First-principles data

Sc3Rh2 (P-3m1) | mBEEF | calculated bandgap energy 0.0 eV
CaAgIn5 intermetallic (#123) | r²SCAN+SOC | calculated bandgap energy 0.0 eV
ScAlN2 (I41/amd), +1.5% biaxial strain in the (001) plane | LDA | calculated bandgap energy 0.9 eV
InGaSTe (#6), +1% equibiaxial strain in (001) | HSE06 | calculated bandgap energy 1.5 eV
cadmium bismuth oxide Cd4Bi6O13 (#38), in the unit cell of Ca4Bi6O13 | HSE06 | calculated bandgap energy 2.9 eV
Rb2HfBr4I2 (C2/m) | r2SCAN | calculated bandgap energy 3.2 eV
SrCa3Te2S2 (#65), +1.5% (001) biaxial strain, out-of-plane dimension fixed | r²SCANh+SOC | calculated bandgap energy 2.7 eV
Pt5S3Se5Te2 (#156), -3% equibiaxial strain in (0001) | rVV10 | calculated bandgap energy 0.0 eV